First-principles data

We ran MACE-MPA-0 (machine-learned potential) on Sr10TeSSe8 [Cmmm] and found that its ΔE_mix vs. I4/mmm Sr5SSe4 and I4/mmm Sr5TeSe4 is 4.774 meV/atom.
We ran HSE06 hybrid DFT on the (10-10) surface of ScCoGe [P-62m] (11.0 Å film) and found that its theoretical energy gap is 0.0 eV.
We ran rVV10 on I(S) (next to 1 Mn and 2 Ti) in TiMnS4 [P2/m] (substituted fraction x = 1/24) (remark: doubtful: it relaxed to a cell whose proportions differ from the given one's by over 8%) and found that its DOS within ~0.4 eV of EF is 0.377 states/eV per atom, its spin polarisation near the Fermi level is -37.55 %, its total spin magnetic moment of the cell is 17.02 μ_B and its largest local magnetic moment (spin contribution) is 2.686 μ_B.
We ran r2SCAN meta-GGA on Mg3TaIr4 [P4/mmm] and found that its DOS within ~0.4 eV of EF is 0.234 states/eV per atom.
When the (100) surface of CaZn2GaAl [Imm2] (6.1 Å film) is calculated with r2SCAN meta-GGA, the average nearest-neighbor distance is 2.626 Å, the film thickness t from the outermost nuclear positions is 4.351 Å and the minimum distance between any two atoms is 2.430 Å.
We ran HISS on In(Sn) (site 1 of 2) in ZrSn3Se8 [P2/m] (substituted fraction x = 1/9) and found that its DOS within ~0.4 eV of EF is 0.374 states/eV per atom.
We ran MS-B86bl on the (010) surface of TiTa2Mo [Immm] (6.9 Å film) and found that its work function φ is 4.6 eV.
When the (10-10) surface of W5Mo3 [R32] (8.2 Å film) is calculated with HSE06 hybrid DFT (remark: doubtful: it includes the strain energy of another functional's geometry), the surface energy γ is 3.8 J m-2.
We ran PET-OMat-S (machine-learned potential) on Ti substituting for W (next to 4 Mo and 4 W) in NbW2Mo [F-43m] (1 in 16) and found that its substitution energy E_sub is 0.0 eV.
When Co2ZnSn4 [R-3m] is calculated with r2SCAN meta-GGA, the unit-cell parameter a is 4.215 Å, the length of lattice vector c is 26.00 Å, the ρ is 8.194 g cm⁻³, the average nearest-neighbor distance is 2.565 Å and the minimum distance between any two atoms is 2.495 Å.
We ran EV93 on a neutral Pt interstitial in Pt2AgTe3 [P-3m1] (36-atom cell) (remark: doubtful: the average over energy may be far from the value at the Fermi level itself, and can even change the other way) and found that its DOS within ~0.4 eV of EF is 0.284 states/eV per atom.
When a (110)-oriented surface of PdNiSb [F-43m] (4.1 Å thick layer) is calculated with DFT-LDA, the work function φ is 5.0 eV.